Simulation summary

orthorhombic CaCuIn2 [Cmcm, #63], Zr_Ca, 1 in 8 by DFT-r2SCAN → substitutional energy 1.12 eV
rhombohedral Mo6Ni7(10-11) surface [R-3m, #166], 12.1 Å film by DFT-PBEsol → workfunction 4.54 eV
15R-SiC [R3m] by r2SCANh → calculated max. energy gap near EF 2.915 eV, calculated energy gap between occupied and unoccupied states 2.915 eV; vs experiment: band gap 2.9 eV (15R, 300 K)
rhombohedral AgOSeY [R-3m, #166] by HISS → calculated VBM–CBM gap 1.97 eV
orthorhombic Ba3Ge4 [Immm, #71] by PBEsol+D3(BJ) (remark: doubtful: it includes the strain energy of another functional's geometry) → heat of formation -0.63 eV per atom
monoclinic Al2InP3(010) surface [Cc, #9], 17.8 Å film by WC → CBM depth below vacuum 4.18 eV
SmNi2B2C [I4/mmm] by BEEF-vdW → density of states within about 0.2 eV of the Fermi energy 1.261 states/eV per atom, DOS spin polarization near EF 73.31 %, largest atomic spin magnetic moment 5.294 μB
rhombohedral CGaTi2(11-20) surface [R-3m, #166], 9.1 Å film by PET-MAD-S 1.6 (machine-learned potential) → surface energy γ 2.62 J/m2
monoclinic AlSbSe4 [C2/m, #12] by DFT (LDA) → density of states within about 0.4 eV of the Fermi energy 0.503 states/eV per atom
orthorhombic Al6As5Sb [Pmm2, #25], neutral V_Al (site 2 of 4), 48-atom cell by DFT-r2SCAN → average outward breathing displacement of the defect's nearest neighbours -0.092 angstrom, largest displacement of a host atom 0.141 angstrom
monoclinic Cu3Ge2Sr [C2/m, #12] by PET-OMAD-S (machine-learned potential) (remark: without LO-TO splitting) → ω_max(Γ) 243 1/cm
Fe6B2Si [Immm], neutral Fe vacancy (3-fold site), 36-atom cell by DFT-HSE06 → density of states within about 0.4 eV of the Fermi energy 0.328 states/eV per atom, DOS spin polarization near EF -26.97 %, net magnetic moment of the simulation cell (spin only) 58.39 μB, largest atomic spin magnetic moment 2.837 μB